Calculated properties

## orthorhombic CaZnVO4 (calcium zinc vanadium oxide) (Imma)
SOGGA results
DOS within ~0.4 eV of EF: 0.333 states/eV per atom
degree of spin polarisation around EF: 75.26 %
maximum site-projected spin moment: 0.882 μB

## Mo4Ag (P-1)
HSE results
DOS within ~0.4 eV of EF: 0.716 states/eV per atom

## orthorhombic ordered Hf0.5Ti1.5N (Imma)
GGA-PBEsol results
DOS within ~0.4 eV of EF: 0.496 states/eV per atom
max. Γ phonon freq. (computed cell): 644.4 cm⁻¹
energy relative to the composition-weighted average of Ti2N and Hf2N in their P42/mnm forms: 25.03 meV atom⁻¹

## triclinic Au2CuGa3Sn3Zr3 (P-1), ε_biax = -3% in the (010) plane
HSE results
DOS within ~0.4 eV of EF: 0.316 states/eV per atom
E(ε) − E(0): 18.35 meV atom⁻¹
mean biaxial stress (tension positive): -5.317 GPa

## L12 Fe3Pt
PBEsol+SOC results
DOS within ~0.4 eV of EF: 1.165 states/eV per atom
maximum site-projected spin moment: 2.704 μB
magnitude of the largest atomic orbital magnetic moment: 0.085 μB
measured: ordered moment = 2.7 μB (ordered fcc, for Fe)

## tetragonal intermetallic Mg9InSn2 (P4/mmm)
HSE results
DOS within ~0.4 eV of EF: 0.324 states/eV per atom

## L12 CrNi3 (Pm-3m)
r²SCAN results
DOS within ~0.4 eV of EF: 1.155 states/eV per atom
degree of spin polarisation around EF: 65.40 %
maximum site-projected spin moment: 2.659 μB

## La4Ni3Ir (Pm)
r²SCAN results
DOS within ~0.4 eV of EF: 1.105 states/eV per atom
max. Γ phonon freq. (computed cell): 253.8 cm⁻¹
energy relative to the composition-weighted average of LaIr and LaNi in their R-3m forms: -16.05 meV atom⁻¹

## orthorhombic Mn3Mo2Nb3Ta3W (Imm2)
HSE results
DOS within ~0.4 eV of EF: 0.604 states/eV per atom
energy relative to the composition-weighted average of TaNbMoMn and TaNbWMn in their F-43m forms: -0.797 meV atom⁻¹

## hexagonal Ti6RuAlC4 (titanium ruthenium aluminum carbide) (P-6m2)
rev-vdW-DF2 results
DOS within ~0.4 eV of EF: 0.404 states/eV per atom

## CSi11 (P3m1)
HSE results
DOS within ~0.4 eV of EF: 0.026 states/eV per atom

## cubic CoNi3Si8 (cobalt nickel silicide) (Pm-3m), -2.25% [110] uniaxial strain, lateral dimensions fixed
GGA-PBEsol results
DOS within ~0.4 eV of EF: 0.164 states/eV per atom
E(ε) − E(0): 6.144 meV atom⁻¹
σ_uniaxial (tensile > 0): -7.030 GPa

## orthorhombic LaCo2As2 (lanthanum cobalt arsenide) (Fmmm)
r2SCAN-L results
DOS within ~0.4 eV of EF: 0.585 states/eV per atom
degree of spin polarisation around EF: 1.71 %
maximum site-projected spin moment: 0.872 μB

## tetragonal intermetallic CaLa2Pd3 (P4/mmm)
HISS results
DOS within ~0.4 eV of EF: 0.482 states/eV per atom

## Cu3AgBr4Cl4 (C2/m)
HSE06+D3(BJ) results
DOS within ~0.4 eV of EF: 0.109 states/eV per atom
degree of spin polarisation around EF: -2.83 %
maximum site-projected spin moment: 0.645 μB

## orthorhombic TaWV2S8 (tantalum tungsten vanadium sulfide) (Pmm2), ε_biax = +2.4% in the (010) plane
r2SCAN+D3(BJ) results
DOS within ~0.4 eV of EF: 0.282 states/eV per atom
degree of spin polarisation around EF: -29.28 %
maximum site-projected spin moment: 1.335 μB
E(ε) − E(0): 15.79 meV atom⁻¹
mean biaxial stress (tension positive): 5.595 GPa

## La2AuZn3 (Pmm2)
GGA-PBEsol results
DOS within ~0.4 eV of EF: 0.809 states/eV per atom
max. Γ phonon freq. (computed cell): 181.8 cm⁻¹

## Ti3Sn (Pm-3m)
OFR2 results
DOS within ~0.4 eV of EF: 1.418 states/eV per atom

## monoclinic La6P2S3Se (C2)
r2SCAN+D4 results
DOS within ~0.4 eV of EF: 0.447 states/eV per atom
energy relative to the composition-weighted average of La3PSe2 and La3PS2 in their Immm forms: 2.909 meV atom⁻¹

## monoclinic CuPb2As3 (copper lead arsenide) (Cc), ε_biax = +3% in the (010) plane
GGA-PBEsol results
DOS within ~0.4 eV of EF: 0.298 states/eV per atom
mean biaxial stress (tension positive): 2.381 GPa

## trigonal AlB2P3 (P3m1), 5 GPa
mTASK results
DOS within ~0.4 eV of EF: 0.056 states/eV per atom

## Ta2PdSb3 (P-4m2)
r²SCAN results
DOS within ~0.4 eV of EF: 0.564 states/eV per atom

## orthorhombic Y4HfZrP6 (yttrium hafnium zirconium phosphide) (Cmmm)
GGA-PBEsol results
remark: doubtful: it relaxed to a cell whose proportions differ from the given one's by over 8%
DOS within ~0.4 eV of EF: 0.263 states/eV per atom
modulus of rigidity (Hill average): 73.10 GPa
Young's modulus (Voigt–Reuss–Hill average): 179.4 GPa
max. Γ phonon freq. (computed cell): 338.0 cm⁻¹
energy relative to the composition-weighted average of Y2ZrP3 and Y2HfP3 in their I4/mmm forms: -0.133 meV atom⁻¹
VRH Poisson's ratio: 0.227

## tetragonal intermetallic Ti4Al3Ag (I4/mmm)
GGA-PBEsol results
DOS within ~0.4 eV of EF: 0.956 states/eV per atom
modulus of rigidity (Hill average): 59.43 GPa
Young's modulus (Voigt–Reuss–Hill average): 153.7 GPa
max. Γ phonon freq. (computed cell): 327.7 cm⁻¹
energy relative to the composition-weighted average of TiAl and TiAg in their P4/mmm forms: -16.79 meV atom⁻¹
VRH Poisson's ratio: 0.293

## monoclinic Nb2Se3Te5W2 (Pm)
r2SCAN+rVV10 results
DOS within ~0.4 eV of EF: 0.421 states/eV per atom

## tetragonal Ca8GeP2Sn (I4/mmm), 2 GPa
DFT-LDA results
DOS within ~0.4 eV of EF: 0.383 states/eV per atom

## Pd4Al3Ga (Im-3m)
DFT-LDA results
DOS within ~0.4 eV of EF: 0.318 states/eV per atom

## fluorite-type tin dioxide
optPBE-vdW results
DOS within ~0.4 eV of EF: 0.303 states/eV per atom

## tetragonal BaSr3Ni4Si4 (barium strontium nickel silicide) (I4mm), ε_biax = +2.25% in the (100) plane, all other strains zero
r²SCAN results
DOS within ~0.4 eV of EF: 0.671 states/eV per atom
E(ε) − E(0): 5.344 meV atom⁻¹
mean biaxial stress (tension positive): 1.491 GPa

## Ta5NbS4 (Cmmm)
r2SCAN+D3(BJ) results
remark: doubtful
DOS within ~0.4 eV of EF: 0.477 states/eV per atom

## orthorhombic intermetallic Pt2Pd2Cd (Immm)
optB88-vdW results
DOS within ~0.4 eV of EF: 1.066 states/eV per atom

## hexagonal ordered Mo0.75W0.25N (P-6m2)
HSE results
DOS within ~0.4 eV of EF: 0.391 states/eV per atom